According to DFT-r2SCAN, YCo4Ge2 (P42/mnm) has a site magnetic moment (max.) of 1.68 μB, a volume magnetization μ$_{0M}$ of 0.72 T, a magnitude of the spin polarisation of the Fermi-level density of states of 37 % and a lowest energy among non-FM spin configurations, referenced to FM of 38 meV per magnetic atom.
According to DFT-HSE06, Mg3CdSe4 (P-43m) has a theoretical lowest direct bandgap of 3.03 eV.
According to DFT-PBE, BeCr$_{2}$O$_{4}$ (#227) has a volume per atom of 8.9 Å3/atom.
At the r²SCAN+U level, Li$_{3}$Ni$_{4}$O$_{8}$ (#5) shows a volume per atom of 9.0 Å3/atom.
According to r²SCAN+rVV10, RaThBr$_{6}$ (#15) has a theoretical band-gap energy of 4.26 eV.
At the DFT-r2SCAN level, Al$_{3}$BC (#194) shows a crystal density of 2.85 g/cm^3, an E$_{hull}$ (compound itself excluded from the hull) of 7 meV/atom and an atomization energy per atom of 5.11 eV/atom.
At the DFT-r2SCAN level, K4PbO3 (P-1) (metal: K) shows an onset voltage of reduction relative to potassium of 0.10 V, a gravimetric potassium storage capacity in the initial reduction step of 195 mAh/g, an anodic limit vs. K of 1.01 V and a specific capacity for potassium removal in the first oxidation step of 43 mAh/g.
At the DFT-HSE06 level, NdCuW$_{2}$O$_{8}$ (#2) (remark: 4f levels left out) shows a theoretical lowest direct bandgap of 2.85 eV.